DFT results

We ran r2SCAN+rVV10 on an S vacancy with added 2 F near the interface of amorphous HfO2 on monolayer WS2 (1.5 Å into the monolayer WS2 from interface 1) (remark: one site in one model; shallow levels aren't counted; includes a wider rearrangement of the stack) and found that its stable charge state with the Fermi level at the VBM of monolayer WS2 is 0.00 e and its equilibrium charge state (E_F at the 1L-WS2 CBM) is -2 e.